DFT results

Rh(CH2CHCHCH2)Cp adsorbed on Rh(100) was studied in detailed balance with unit sticking on rev-vdW-DF2 (remark: this method missed its lab check on binding energies; an adsorbate's ring lies on the surface, and has nearly left its metal), where its log10(kd/s⁻¹) for desorption at 200 °C equals -25.3, its log10(kd/s⁻¹) for desorption at 300 °C equals -17.7 and its log10(kd/s⁻¹) for desorption at 400 °C equals -12.4.

Al(CH3CH(CH2)CH3)2(dmap) adsorbed on Al/Cu-terminated θ-CuAl2(101) (dmap: 1-dimethylamino-2-propoxide) was studied in detailed balance with unit sticking on optB88-vdW//rev-vdW-DF2 (remark: the same calculation in rev-vdW-DF2 missed its lab check on binding energies), where its log10(kd/s⁻¹) for desorption at 200 °C equals -0.5, its log10(kd/s⁻¹) for desorption at 300 °C equals 2.9 and its log10(kd/s⁻¹) for desorption at 400 °C equals 5.2.

Al(Me-amd)I2 adsorption on the Al/Ni-terminated (110) surface of NiAl (Me-amd: N,N'-dimethylacetamidinate) was studied in detailed balance with unit sticking on optB88-vdW//rev-vdW-DF2 (remark: the same calculation in rev-vdW-DF2 missed its lab check on binding energies; some starts fell apart, so it may be short-lived), where its log10(kd/s⁻¹) for desorption at 200 °C equals 1.7.

Within detailed balance with unit sticking on r²SCAN+rVV10//rev-vdW-DF2, Si-terminated HfSi(210) (lattice constants b < c < a) with adsorbed SiBr2 (remark: the same calculation in rev-vdW-DF2 missed its lab check on binding energies; some starts fell apart, so it may be short-lived) is found to have a log10(kd/s⁻¹) for desorption at 200 °C of -15.1, a log10(kd/s⁻¹) for desorption at 300 °C of -9.5 and a log10(kd/s⁻¹) for desorption at 400 °C of -5.7.

Within detailed balance with unit sticking on rev-vdW-DF2, cyclo[CH(CH3)CH2CH2CH2CH2] adsorbed on Al-terminated D0₂₃-ZrAl3(110) (remark: this method missed its lab check on binding energies) is found to have a log10(kd/s⁻¹) for desorption at 200 °C of 11.3, a log10(kd/s⁻¹) for desorption at 300 °C of 12.0 and a log10(kd/s⁻¹) for desorption at 400 °C of 12.5.

Within detailed balance with unit sticking on RPBE//rev-vdW-DF2, AlH2Cp adsorbed on Al-terminated Ni2Al3(10-11) (remark: the same calculation in rev-vdW-DF2 missed its lab check on binding energies; an adsorbate's ring lies on the surface, and has nearly left its metal) is found to have a log10(kd/s⁻¹) for desorption at 200 °C of 8.5, a log10(kd/s⁻¹) for desorption at 300 °C of 10.5 and a log10(kd/s⁻¹) for desorption at 400 °C of 11.9.

CH3NC(CH3)NCH2 adsorbed on Al/Ru-terminated RuAl(110) was studied in detailed balance with unit sticking on optB88-vdW//rev-vdW-DF2 (remark: the same calculation in rev-vdW-DF2 missed its lab check on binding energies), where its log10(kd/s⁻¹) for desorption at 200 °C equals -12.8, its log10(kd/s⁻¹) for desorption at 300 °C equals -7.3 and its log10(kd/s⁻¹) for desorption at 400 °C equals -3.4.

Within detailed balance with unit sticking on RPBE//rev-vdW-DF2, AlH3/Pt(111) (remark: the same calculation in rev-vdW-DF2 missed its lab check on binding energies) is found to have a log10(kd/s⁻¹) for desorption at 200 °C of -11.9, a log10(kd/s⁻¹) for desorption at 300 °C of -7.0 and a log10(kd/s⁻¹) for desorption at 400 °C of -3.6.

CuCl adsorbed on η2-CuAl(001) terminated by Al and Cu (axes b < c < a) was studied in detailed balance with unit sticking on rev-vdW-DF2 (remark: this method missed its lab check on binding energies), where its log10(kd/s⁻¹) for desorption at 200 °C equals -20.8, its log10(kd/s⁻¹) for desorption at 300 °C equals -14.4 and its log10(kd/s⁻¹) for desorption at 400 °C equals -9.9.

SiF3CH3 adsorbed on Si/Ti-terminated C54-TiSi2(131) (axes a < b < c) was studied in detailed balance with unit sticking on r²SCAN+rVV10//rev-vdW-DF2 (remark: the same calculation in rev-vdW-DF2 missed its lab check on binding energies), where its log10(kd/s⁻¹) for desorption at 200 °C equals 7.0, its log10(kd/s⁻¹) for desorption at 300 °C equals 8.4 and its log10(kd/s⁻¹) for desorption at 400 °C equals 9.5.